Simulation summary

compound  case  method  result
1st TS of Si-O scission in SiO2 wet etching (etchant HF, water solvent, cluster model Si(OH)2F-OSiH3)  6 further explicit waters, etchant at 1 mol/L, associative path; at this point: Si-F forms  ωB97M-V/SMD//B3LYP-D4  WBI(Si–O_leaving) 0.71; net atomic charge of the silicon centre from intrinsic atomic orbitals 1.96 e; IAO atomic charge on the departing O atom -1.02 e; bond order (Wiberg) of the nascent Si–F bond 0.20
fourth intermediate in the aqueous cleavage of the Si-O bond of SiF3-OSi(OH)3 (a cluster model of SiO2) by H3PO4  4 further explicit waters, etchant at 1 mol/L, associative path; at this point: adduct  ωB97M-V/SMD//B3LYP-D4  WBI(Si–O_leaving) 0.32; net atomic charge of the silicon centre from intrinsic atomic orbitals 1.96 e; IAO atomic charge on the departing O atom -0.84 e
1st TS of Si-O scission in SiO2 wet etching (etchant H3PO4, water solvent, cluster model Si(OSiH3)(OH)2-OSiH3)  6 further explicit waters, etchant at 1 mol/L, associative path; at this point: Si-O forms  ωB97M-V/SMD//B3LYP-D4  WBI(Si–O_leaving) 0.67; net atomic charge of the silicon centre from intrinsic atomic orbitals 1.90 e; IAO atomic charge on the departing O atom -1.01 e; bond order (Wiberg) of the nascent Si–O bond 0.21
the third transition state in the aqueous cleavage of the Si-O bond of Si(OSiH3)2(O⁻)-OSiH3 (a cluster model of SiO2 in an alkali) by HF with H3O⁺  3 further explicit waters, etchant at 1 mol/L, its parts already together, associative path; at this point: Si-O breaks  ωB97M-V/SMD//B3LYP-D4  WBI(Si–O_leaving) 0.19; net atomic charge of the silicon centre from intrinsic atomic orbitals 1.94 e; IAO atomic charge on the departing O atom -0.87 e
first transition state (TS1) in the aqueous reaction of H2O with Si(OH)3-OSi(OH)3 (SiO2 model cluster, Si-O bond cleavage)  6 further explicit waters, in pure water, associative path; at this point: Si-O forms  ωB97M-V/SMD//B3LYP-D4  WBI(Si–O_leaving) 0.69; net atomic charge of the silicon centre from intrinsic atomic orbitals 1.89 e; IAO atomic charge on the departing O atom -1.02 e; bond order (Wiberg) of the nascent Si–O bond 0.25
the second transition state in the aqueous cleavage of the Si-O bond of SiF3-OH by H2PO4⁻  3 further explicit waters, etchant at 1 mol/L, associative path; at this point: H transfer  ωB97M-V/SMD//B3LYP-D4  WBI(Si–O_leaving) 0.54; net atomic charge of the silicon centre from intrinsic atomic orbitals 2.03 e; IAO atomic charge on the departing O atom -0.83 e
second intermediate in the aqueous cleavage of the Si-O bond of SiF3-OHf(OH)3 (a cluster model of a silicate of Hf) by water (helped by H3PO4)  3 further explicit waters, etchant at 1 mol/L, associative path; at this point: adduct  ωB97M-V/SMD//B3LYP-D4  WBI(Si–O_leaving) 0.62; net atomic charge of the silicon centre from intrinsic atomic orbitals 2.01 e; IAO atomic charge on the departing O atom -0.85 e
intermediate in the aqueous cleavage of the Si-O bond of Si(OSiH3)2(CH3)-OSiH3 (a cluster model of a low-k organosilicate) by H2F3⁻  3 further explicit waters, etchant at 1 mol/L, associative path; at this point: adduct  ωB97M-V/SMD//B3LYP-D4  WBI(Si–O_leaving) 0.67; Si-F WBO (newly formed bond) 0.39
first intermediate of Si-O bond rupture by H2O in SiF3-OSi(OH)3 (cluster representation of SiO2) in aqueous solution  6 further explicit waters, in pure water, associative path; at this point: adduct  ωB97M-V/SMD//B3LYP-D4  WBI(Si–O_leaving) 0.70; net atomic charge of the silicon centre from intrinsic atomic orbitals 2.03 e; IAO atomic charge on the departing O atom -1.03 e
first saddle point on the aqueous acid-hydrolysis path with H3O⁺ for Si-O bond cleavage in the SiO2 model cluster Si(OH)F2-OSiH3  2 further explicit waters, etchant at 1 mol/L, associative path; at this point: Si-O forms  ωB97M-V/SMD//B3LYP-D4  WBI(Si–O_leaving) 0.76; net atomic charge of the silicon centre from intrinsic atomic orbitals 2.04 e; IAO atomic charge on the departing O atom -1.02 e; bond order (Wiberg) of the nascent Si–O bond 0.20
third intermediate in the aqueous cleavage of the Si-O bond of Si(NH2)3-OSiH3 (a cluster model of silicon oxynitride) by HF2⁻ with NH4⁺  3 further explicit waters, etchant at 1 mol/L, its parts already together, associative path; at this point: adduct  ωB97M-V/SMD//B3LYP-D4  WBI(Si–O_leaving) 0.56; net atomic charge of the silicon centre from intrinsic atomic orbitals 1.79 e; IAO atomic charge on the departing O atom -1.04 e; Si-F WBO (newly formed bond) 0.47
third intermediate in the aqueous cleavage of the Si-O bond of SiF3-OGa(OH)2(H2O) (a cluster model of a silicate of Ga) by HF  3 further explicit waters, etchant at 1 mol/L, associative path; at this point: adduct  ωB97M-V/SMD//B3LYP-D4  WBI(Si–O_leaving) 0.46; net atomic charge of the silicon centre from intrinsic atomic orbitals 1.99 e; IAO atomic charge on the departing O atom -0.82 e
the first transition state in the aqueous cleavage of the Si-O bond of Si(OSiH3)(OH)2-OSiH3 (a cluster model of SiO2) by F⁻  1 further explicit water, etchant at 1 mol/L, associative path; at this point: Si-F forms  ωB97M-V/SMD//B3LYP-D4  WBI(Si–O_leaving) 0.68; net atomic charge of the silicon centre from intrinsic atomic orbitals 1.90 e; IAO atomic charge on the departing O atom -1.02 e; bond order (Wiberg) of the nascent Si–F bond 0.21
the second transition state in the aqueous cleavage of the Si-O bond of Si(OSiH3)3-OH (a cluster model of SiO2) by F⁻ with NH4⁺  3 further explicit waters, etchant at 1 mol/L, its parts already together, associative path; at this point: Si-O breaks and H transfer  ωB97M-V/SMD//B3LYP-D4  WBI(Si–O_leaving) 0.19; net atomic charge of the silicon centre from intrinsic atomic orbitals 1.95 e; IAO atomic charge on the departing O atom -0.73 e
second transition state (TS2) in the mechanism by which H3PO4 cleaves the Si–O bond of Si(OSiH3)F2-OSiH3 (a cluster representing SiO2) in water  6 further explicit waters, etchant at 1 mol/L, associative path; at this point: 3 H transfers  ωB97M-V/SMD//B3LYP-D4  WBI(Si–O_leaving) 0.48; net atomic charge of the silicon centre from intrinsic atomic orbitals 1.96 e; IAO atomic charge on the departing O atom -0.94 e
second transition structure along the aqueous reaction pathway for water-induced Si–O scission in SiO2 modeled as a Si(OH)2F-OSi(OH)3 cluster  2 further explicit waters, in pure water, associative path; at this point: H transfer  ωB97M-V/SMD//B3LYP-D4  WBI(Si–O_leaving) 0.56; net atomic charge of the silicon centre from intrinsic atomic orbitals 1.94 e; IAO atomic charge on the departing O atom -1.05 e